Calculated properties

TaRh3Zn2 (space group P4/mmm) | r²SCAN | 450 nm reflectance: 47 % | 550 nm reflectance: 46 % | 633 nm reflectance: 49 % | 650 nm reflectance: 50 %
Sr6Rh2Pt (space group P-31m) | r²SCAN | 450 nm reflectance: 40 % | 550 nm reflectance: 44 % | 633 nm reflectance: 51 % | 650 nm reflectance: 52 %
Ti$_{2}$IrPd (space group P4/mmm) | r²SCAN | 450 nm reflectance: 49 % | 550 nm reflectance: 52 % | 633 nm reflectance: 59 % | 650 nm reflectance: 59 %
YNb$_{2}$B$_{6}$ (space group P6/mmm) | r²SCAN | 450 nm reflectance: 47 % | 550 nm reflectance: 50 % | 633 nm reflectance: 49 % | 650 nm reflectance: 49 %
Pa$_{2}$RhC$_{2}$ (space group I4/mmm) | r²SCAN | 450 nm reflectance: 50 % | 550 nm reflectance: 52 % | 633 nm reflectance: 48 % | 650 nm reflectance: 47 %
HfTaMo (space group Amm2) | r²SCAN | 450 nm reflectance: 59 % | 550 nm reflectance: 61 % | 633 nm reflectance: 60 % | 650 nm reflectance: 60 %
HoAu2Si2 (space group I4/mmm) | r²SCAN | 450 nm reflectance: 50 % | 550 nm reflectance: 50 % | 633 nm reflectance: 47 % | 650 nm reflectance: 47 %
Cu$_{2}$Ag$_{5}$Au$_{5}$ (space group C2/m) | r²SCAN | 450 nm reflectance: 49 % | 550 nm reflectance: 73 % | 633 nm reflectance: 90 % | 650 nm reflectance: 92 %
BiNi$_{2}$Te$_{2}$ (space group R$\bar{3}$m) | r²SCAN+rVV10 | 450 nm reflectance: 61 % | 550 nm reflectance: 58 % | 633 nm reflectance: 57 % | 650 nm reflectance: 58 %
Sc$_{6}$MgIr$_{5}$ (space group Immm) | r²SCAN | 450 nm reflectance: 36 % | 550 nm reflectance: 44 % | 633 nm reflectance: 57 % | 650 nm reflectance: 60 %
Ba2Pt4InGe3 (space group P-4m2) | r²SCAN | 450 nm reflectance: 46 % | 550 nm reflectance: 61 % | 633 nm reflectance: 58 % | 650 nm reflectance: 57 %
LaScAg$_{2}$ (space group P4/mmm) | r²SCAN | 450 nm reflectance: 51 % | 550 nm reflectance: 47 % | 633 nm reflectance: 53 % | 650 nm reflectance: 55 %